Calculated properties

| Formula | Symmetry | System | Functional | Remark | Result |
|---|---|---|---|---|---|
| cubic Fe2Pt | Fd-3m | neutral iron vacancy, supercell size: 24 atoms | MS-PBEl | - | electronic DOS in a window of about ±0.4 eV centered on the Fermi energy 0.582 states/eV per atom; spin polarization near the Fermi level -40.52 %; total magnetic moment per cell 44.94 μ_B; largest local spin magnetic moment μ_spin 2.934 μ_B |
| trigonal ZrPt2S2Te4 | P3m1 | selenium-for-sulfur substitution (site 2 of 2), 1 out of 8 | r2SCAN+rVV10 | - | electronic DOS in a window of about ±0.4 eV centered on the Fermi energy 0.373 states/eV per atom |
| Bi2Te3-type In2Te3 | - | mercury-for-indium substitution, 1 out of 14 | TM | - | electronic DOS in a window of about ±0.4 eV centered on the Fermi energy 0.394 states/eV per atom |
| rhombohedral Hf3Ti4N7 | R-3m | hydrogen-for-nitrogen substitution (site 4 of 4), 14.3% H doping | HSE | - | electronic DOS in a window of about ±0.4 eV centered on the Fermi energy 0.305 states/eV per atom |
| quadruple perovskite CaCu3Mn4O12 | Im-3 | antimony-for-manganese substitution, 1 out of 8 | GGA-PBEsol | doubtful: the moment doesn't fit the electron count, so bands are partly filled on this k-mesh | electronic DOS in a window of about ±0.4 eV centered on the Fermi energy 0.222 states/eV per atom; spin polarization near the Fermi level 31.22 %; total magnetic moment per cell 15.73 μ_B; largest local spin magnetic moment μ_spin 2.400 μ_B |
| orthorhombic Ta7W5 | Cmmm | iron-for-tungsten substitution (next to 7 Ta and 7 W), 1 out of 10 | r2SCAN+SOC | - | electronic DOS in a window of about ±0.4 eV centered on the Fermi energy 0.745 states/eV per atom |
| RuCuAl4 | I4/mmm | neutral Al-on-Ru antisite, 24-atom cell | vdW-DF-cx | - | electronic DOS in a window of about ±0.4 eV centered on the Fermi energy 0.396 states/eV per atom |
| orthorhombic MgZnSn | Cmc21 | gallium-for-zinc substitution, 1 out of 8 | DFT-LDA | - | electronic DOS in a window of about ±0.4 eV centered on the Fermi energy 0.300 states/eV per atom |
| tetragonal MnCoZn2 | P4mm | - | optPBE-vdW | - | electronic DOS in a window of about ±0.4 eV centered on the Fermi energy 0.752 states/eV per atom; spin polarization near the Fermi level -11.40 %; largest local spin magnetic moment μ_spin 2.865 μ_B |
| tetragonal MnNi4Ge6 | I-42m | - | HSE | - | electronic DOS in a window of about ±0.4 eV centered on the Fermi energy 0.325 states/eV per atom; spin polarization near the Fermi level -13.31 %; largest local spin magnetic moment μ_spin 4.458 μ_B |
| tetragonal RuSn2 | I4/mcm | beryllium-for-tin substitution, 1 out of 16 | r²SCAN | - | electronic DOS in a window of about ±0.4 eV centered on the Fermi energy 0.592 states/eV per atom |
| hexagonal Sc6ZnTe2 | P-62m | yttrium-for-scandium substitution (12-fold site), 1 out of 18 | HSE | - | electronic DOS in a window of about ±0.4 eV centered on the Fermi energy 0.758 states/eV per atom |
| monoclinic Ba3In4Ge2 | C2/m | neutral indium interstitial, supercell size: 27 atoms | HSE | - | electronic DOS in a window of about ±0.4 eV centered on the Fermi energy 0.344 states/eV per atom |
| orthorhombic FeSN | Pmn21 | - | rVV10 | - | electronic DOS in a window of about ±0.4 eV centered on the Fermi energy 0.333 states/eV per atom; spin polarization near the Fermi level -14.39 %; largest local spin magnetic moment μ_spin 0.732 μ_B |
| tetragonal HfTi4NbN6 | P4mm | neutral titanium-on-niobium antisite defect, supercell size: 48 atoms | TM | - | electronic DOS in a window of about ±0.4 eV centered on the Fermi energy 0.416 states/eV per atom |
| fct CoPt | - | aluminum-for-cobalt substitution, 1 out of 16 | r2SCAN+rVV10 | - | electronic DOS in a window of about ±0.4 eV centered on the Fermi energy 0.744 states/eV per atom; spin polarization near the Fermi level -62.19 %; total magnetic moment per cell 36.83 μ_B; largest local spin magnetic moment μ_spin 2.226 μ_B |